DFT results

| formula | case | theory | remark | excess stress per surface in the direction of the 5.01 Å cell edge (positive values tensile) [N/m] | excess in-plane normal force per unit width per face perpendicular to the 5.01 Å cell edge (positive in tension) [N/m] | magnitude of the excess shear stress per face along the 5.01 Å cell edge [N/m] |
|---|---|---|---|---|---|---|
| unsupported (100) nanosheet comprising 2 cationic layers of orthorhombic Pca21-HfO₂ | polar along c, both faces bare | r2SCAN+rVV10 | not checked against measurements; the film left that phase as it relaxed, and what it became depends on the search | 0.65 | 0.81 | 5.59 |